DFT results

r²SCAN run on In3GaAl2N6 [C2], (100) surface, 5.0 Å film finished: electron affinity (EA) = 4.19 eV
PET-OMat-S (machine-learned potential) run on MoW₂NbB₄ [Amm2], Ga_B (site 1 of 3), 1 out of 12 finished: substitution energy = 2.94 eV
LDA run on BiSnIn₂Au [P3m1], (11-20) surface, 9.0 Å thick film (remark: doubtful: it includes the strain energy of another functional's geometry) finished: surface energy γ = 0.68 J m-2
v2-sregTM run on Sr₄P₂ClBr [P2/m] (remark: doubtful) finished: electron effective mass m* = 0.47 mₑ
r²SCAN run on CdCu₂SiS₃Se [Cm] finished: lattice parameter a = 7.821 Å, b = 7.804 Å, cell length c = 6.473 Å
r²SCAN run on Ag₄RhSc₅ [P4/mmm], (101) surface, 13.0 Å thick film finished: average DOS within approximately ±0.2 eV of the Fermi level = 0.778 states/eV per atom
HSE run on Mo₅WN₆ [R32], neutral V_Mo (site 3 of 3), 48-atom simulation cell, with respect to the elemental phases (remark: doubtful: it includes the strain energy of another functional's geometry) finished: energy of formation = -1.36 eV
r²SCAN+SOC run on Nb₂CN [P6₃/mmc], Cl_C, 1 out of 8 finished: substitution energy = 0.97 eV
LDA run on Ni₃TiCa₂As₄ [C222], Pb_As (site 3 of 3), 1 out of 12 (remark: doubtful: the average over energy may be far from the value at the Fermi level itself, and can even change the other way) finished: average DOS within approximately ±0.4 eV of the Fermi level = 0.500 states/eV per atom
N12 run on Au₃Co₂Hf₃ [P-62m] finished: average DOS within approximately ±0.2 eV of the Fermi level = 0.606 states/eV per atom
HSE run on trirutile zinc tantalate, Ge_O (site 1 of 2), 1 out of 24 finished: substitution energy = 8.61 eV
PET-OMAD-S (machine-learned potential) run on GaAg₂BaGe [P4/nmm] finished: E_f = -0.31 eV per atom